## wurtzite aluminum nitride, lithium-carbon pair (Li(Al)–C(N))
r2SCAN results
remark: C_N–Li_Al(+3) can rearrange into a lower defect; C_N–Li_Al(+2) has rearranged away from the named sites; C_N–Li_Al can rearrange into a lower defect
transition level above valence band (+3/+2): 0.64 eV

## FeAl3 (P42/mnm), Fe vacancy
r2SCAN with HSE06 band edges results
transition level above valence band (0/-1): 0.35 eV
transition level below conduction band (0/-1): 0.31 eV

## tetragonal BaTiO3 (P4mm), W on Ti's site
HSE06 results
remark: further charges may be stable; By its imaginary polar vibration the perfect crystal would distort at 0 K, and these numbers are for the undistorted form
transition level above valence band (+2/+1): 2.89 eV
transition level below conduction band (+2/+1): 0.46 eV

## Ca4GeN4 (P2_1/c), substitutional carbon on the nitrogen site (C(N)), on the 4e position, fractional coordinates 0.4, 0.52, 0.61
r2SCAN with HSE06 band edges results
remark: further charges may be stable
transition level above valence band (+3/+2): 0.89 eV
transition level below conduction band (+3/+2): 1.57 eV
transition level above valence band (+2/+1): 1.46 eV
transition level below conduction band (+2/+1): 0.99 eV
transition level above valence band (+1/-1): 1.71 eV
transition level below conduction band (+1/-1): 0.75 eV